Calculated properties

Task: estimate the GGA-PBEsol result for Co2PdSi2 [P4/mbm].
Answer: K_0 231 GPa

Q: What does HSEsol give for a nanosheet of HfZrTi2Se8?
A: The IP is 5.81 eV.

Q: What does HISS give for a nanosheet of InGaSTe [R3m] (1 layer)?
A: The electron band mass is 0.20 m0.

Task: estimate the HSE result for the V_In^{0} defect in LaInAl [Pnma] (24-atom cell).
Answer: DOS within ~0.4 eV of E_F 0.558 states/eV per atom

Task: estimate the HISS+SOC result for Sc3Te [Cmcm].
Answer: DOS within ~0.4 eV of E_F 0.768 states/eV per atom

Task: estimate the HSE result for the V_Zn^{0} defect in Ti2ZnSn [P4/mmm] (32-atom cell).
Answer: DOS within ~0.4 eV of E_F 0.541 states/eV per atom

Task: estimate the HISS result for the (110) facet of Heusler HfPd2Sn (11.5 Å film) (remark: doubtful: it includes the strain energy of another functional's geometry).
Answer: E_surf 1.54 J/m2

Task: estimate the DFT-LDA result for a neutral In-on-Au antisite (next to 5 Au, 4 In and 1 Sn) in Au6In2Sn [C2/m] (27-atom cell).
Answer: DOS within ~0.4 eV of E_F 0.338 states/eV per atom

Task: estimate the HSE result for the (010) surface of Ga5AlN3Sb3 [Cm] (5.6 Å film).
Answer: conduction band minimum below the vacuum level 3.98 eV

Task: estimate the HISS result for the Cu_Mg^{0} defect in Mg2Pd3Cu3 [Pmmm] (32-atom cell).
Answer: DOS within ~0.4 eV of E_F 0.184 states/eV per atom

Task: estimate the r²SCAN result for the (11-20) facet of TiAgIn [P63/mmc] (9.3 Å film).
Answer: DOS within ~0.2 eV of E_F 0.976 states/eV per atom

Q: What does HSE12 give for a (100)-oriented slab of ScPd5Ag2 (about 8 Å thick ({110} on the underlying tetragonal axes))?
A: The work function φ is 4.51 eV.

Task: estimate the BEEF-vdW result for SrMnTeO6 [P312].
Answer: electron band mass 1.14 m0

Q: What does GGA-PBEsol give for the V_O^{0} defect (2-fold site) in a sheet of CuSO4 (24-atom cell) (remark: doubtful)?
A: The IP is 7.12 eV.

Q: What does HSE06+D3 give for Al2Te5 [C2/m]?
A: The cell volume per atom is 32.9 Å3/atom.

Q: What does GGA-PBEsol give for Ca2TeF2 [Fmmm] (remark: doubtful: it relaxed to a cell whose proportions differ from the given one's by over 8%)?
A: The K_0 is 59 GPa.

Task: estimate the HSE result for Ga4P2SbAs [Pm].
Answer: G_H 47.29 GPa, Young's modulus (Voigt–Reuss–Hill average) 117.3 GPa, Ga2PSb–Ga2PAs mixing energy (Pmc21 endmembers as reference) 15.08 meV/atom, ν (Hill average) 0.241, H_V (empirical estimate) 7.140 GPa and aggregate compressional wave velocity V_P 5.333 km/s

Task: estimate the PET-OMAD-S (machine-learned potential) result for the Al_Ga defect (site 2 of 4) in Ga7NAs6 [I-4m2] (1 in 14).
Answer: ΔE_sub -0.20 eV

Q: What does r2SCAN+SOC give for the (11-20) facet of IrPd5 [P-6m2] (6.8 Å film) (remark: doubtful: it includes the strain energy of another functional's geometry)?
A: The E_surf is 1.86 J/m2.

Task: estimate the r²SCAN result for the (100) facet of Sr2MgZnBi4 [I-4m2] (9.1 Å film).
Answer: calculated band gap E_g 0.00 eV

Task: estimate the r2SCAN+rVV10 result for VPd7 [I4/mmm].
Answer: calculated band gap E_g 0.00 eV

Task: estimate the rVV10 result for Mg2MnCl6 [C2/m] (remark: doubtful).
Answer: electron band mass 2.22 m0

Q: What does GGA-PBEsol give for the (11-20) facet of Pb3SnS3Se [R3m] (4.2 Å film)?
A: The E_surf is 0.24 J/m2.

Task: estimate the TASK result for FePd2Cu [I4/mmm].
Answer: net spin moment 1.00 Bohr magnetons per atom